First-principles data

Calculations on the point defect F_S in 1T-TiS2 (1 of 18 replaced) with rVV10 yield a density of states within about 0.4 eV of the Fermi level of 0.428 states/eV per atom. With HSE06, we obtain for Mg3ZnS2Se2 (Pm, #6) a volume of 23.6 Å³/atom.